First-principles data

1. trigonal MgScTa₂N₄ [P3̄m1, trigonal]: r2SCAN average volume per atom 10.6 Å³ per atom
2. rhombohedral Lu₂C [R3̄m, rhombohedral]: r2SCAN+D4 formation energy -0.49 eV/atom
3. Hg4Cd5ZnTe2S8 [C2]: r2SCAN+rVV10 calculated band gap 0.44 eV
4. tetragonal NaAgAl₂Se₄ [I4̄, tetragonal]: r2SCAN+rVV10 total magnetic moment per atom 0.00 μ_B/atom
5. orthorhombic FeSiN₂ [Pna2₁, orthorhombic]: HSE06 calculated min. direct gap 3.49 eV
6. monoclinic Mg₃Mn₂Ti₅N₁₀ [Cm, monoclinic]: r2SCAN modulus of elasticity in shear 169 GPa, Young modulus 408 GPa
7. tetragonal Mg₂SeF₂ [I4₁/amd, tetragonal]: HSE06 formation energy -2.69 eV/atom
8. Tl2Ta4O11 [C2/c]: HSE06 calculated band gap 3.18 eV